Simulation summary

formula	space group	theory	remark	formation energy referenced to the P3m1 phases of SnSi3 and GeSi3 [meV atom⁻¹]
trigonal GeSi9Sn2	P31m	HSEsol	doubtful: it includes the strain energy of another functional's geometry	-2.060